Ba3Fe2O7 (space group #139)
functional: r2SCAN+U
volume per atom: 14 Å3/atom

NH4Br3 (space group #62)
functional: r2SCAN+D4
volume per atom: 17 Å3/atom

KPd3Te3 (space group P31m)
functional: r2SCAN+rVV10
volume per atom: 27 Å3/atom

Os3Al2 (space group #139)
functional: DFT-r2SCAN
volume per atom: 14 Å3/atom